At the DFT (r2SCAN) level, orthorhombic perovskite lanthanum gallate (T = 300 K) shows a lattice thermal conductivity of 4.8 W/(m K), an isotopically pure lattice thermal conductivity of 4.8 W/(m K), a lattice thermal conductivity in 100 nm grains of 3.5 W/(m K), a lattice thermal diffusivity of 1.7 mm²/s, an isochoric heat capacity of 2.84 MJ/(m³ K) and a heat capacity weighted anharmonic linewidth percent of frequency of 3.0.

According to r2SCAN+rVV10, platinum dioxide (PtO$_2$) in #186 has a spontaneous polarisation of 0.4 μC/cm², a switching barrier upper bound of 9.3 meV/atom, a polar well depth upper bound of 9.3 meV/atom and a non-polar reference's energy above the crystal of 9.3 meV/atom.

According to HSE06+SOC, electrons in Zn3InGaO6 in R3m has a Seebeck coefficient at 900 K (doping 1e+18 per cm³) of -462 μV/K, a Seebeck coefficient at 900 K (doping 1e+19 per cm³) of -267 μV/K and a Seebeck coefficient at 900 K (doping 1e+20 per cm³) of -103 μV/K.

According to r2SCAN+rVV10, Ag$_4$Hg$_3$Sn$_2$Se$_9$ in #1 (remark: without LO-TO splitting) has a highest zone-center phonon frequency of 235 cm⁻¹.

At the HSE06+SOC level, electron carriers in BaGaNbO$_5$ in #15 shows a highest power factor over relaxation time (300 K) of 13 ×10¹⁰ W/(m K² s), a highest power factor over relaxation time (600 K) of 31 ×10¹⁰ W/(m K² s) and a highest power factor over relaxation time (900 K) of 49 ×10¹⁰ W/(m K² s).

At the DFT (r2SCAN) level, KNd(SO4)2 in P-1 (remark: 4f levels left out) shows a theoretical band gap of 6.3 eV.

At the r2SCAN+rVV10 level, Tl$_3$BiCl$_6$ in #84 (remark: has imaginary modes) shows a most imaginary phonon frequency of -19 cm-1 and a highest phonon frequency of 265 cm-1.

According to DFT (r2SCAN), Li$_3$CuO$_3$ in #136 has an energy above hull of 0.0 meV/atom, a cohesive energy of 4.08 eV/atom and a density of 3.29 g/cm³. In the lab, it shows a density of 3.17 g/cm³ (Li3AuO3 type, powder).

At the r2SCAN+SOC level, holes in GaRhS3 in Pnma shows a Seebeck coefficient at 300 K (doping 1e+18 per cm³) of 602 μV/K, a Seebeck coefficient at 300 K (doping 1e+19 per cm³) of 407 μV/K, a Seebeck coefficient at 300 K (doping 1e+20 per cm³) of 232 μV/K and a Seebeck coefficient at 300 K (doping 1e+21 per cm³) of 100 μV/K.

At the DFT (r2SCAN) level, Be$_2$GeSiN$_4$ in #82 shows a largest shear thickness coupling k2 of 0.1 %, a largest clamped film e31f of 0.11 C/m² and a largest harvesting figure of 0.2 GPa.

At the DFT (r2SCAN) level, triclinic rubidium niobate (T = 300 K) shows a cubic forces at classical thermal displacements percent of harmonic of 15, a four phonon percent of heat carrying phonons scattering of 16 and a tunnelling percent of conductivity of 39.

According to DFT (r2SCAN), In$_4$GeS$_3$ in #139 has a mean phonon frequency (In) of 91 cm-1, a mean phonon frequency (Ge) of 137 cm-1 and a mean phonon frequency (S) of 168 cm-1.